- Ca2Pt3Sb (R-3m): r²SCAN formation energy from the elements -1.0 eV atom⁻¹